Calculated properties

When CsLaO<sub>6</sub>Sn<sub>2</sub> in P4/mmm (-1.5% [001] uniaxial strain) is calculated with r2SCAN+rVV10, the electron band mass is 0.21 m0.